| crystal | space group | case | method | result |
|---|---|---|---|---|
| CoFeIn2Ti4 | P-1 | - | vdW-DF-C09 | DOS within ~0.4 eV of EF 0.874 states/eV per atom |
| Au12MgPd3 | P4/mmm | platinum replacing palladium (PtPd) (site 2 of 2), sublattice concentration 1/6 | r2SCAN | DOS within ~0.4 eV of EF 0.303 states/eV per atom |
| C2InNb4Si | P-6m2 | neutral niobium self-interstitial (Nb_i), calculated in a cell of 32 atoms | optB88-vdW | DOS within ~0.4 eV of EF 0.428 states/eV per atom |
| Sc3SiC | Pm-3m | As substituting for Si, 1 in 7 | LDA | DOS within ~0.4 eV of EF 0.471 states/eV per atom |
| Mn6N | C2/m | - | r²SCAN+rVV10 | DOS within ~0.4 eV of EF 1.103 states/eV per atom |
| Zr7Te | Fm-3m | - | r²SCAN+SOC | DOS within ~0.4 eV of EF 1.127 states/eV per atom |
| Ga4NP2As | P3m1 | neutral Ga interstitial, 32-atom cell | vdW-DF3-opt2 | DOS within ~0.4 eV of EF 0.105 states/eV per atom |
| Fe3Ni | P2/m | cobalt replacing iron (CoFe) (8-fold site), with 8.33% cobalt | BEEF-vdW | DOS within ~0.4 eV of EF 0.902 states/eV per atom; spin polarisation near the Fermi level -55.79 %; total magnetization of the cell 33.1 μ_B; largest single-site spin moment (m_max) 2.620 μ_B |
| Ir9Sc2Zr | P4/mmm | neutral scandium vacancy (VSc), calculated in a cell of 24 atoms | HSE06 | DOS within ~0.4 eV of EF 0.604 states/eV per atom |
| NbPd2 | Immm | - | PBEsol | DOS within ~0.4 eV of EF 0.630 states/eV per atom |
| C2Ge2Sc3Zr | P3m1 | - | rev-vdW-DF2 | DOS within ~0.4 eV of EF 0.300 states/eV per atom |
| Ti3MnRh2 | P4/mmm | neutral Mn vacancy, 24-atom cell | r2SCAN | DOS within ~0.4 eV of EF 0.706 states/eV per atom |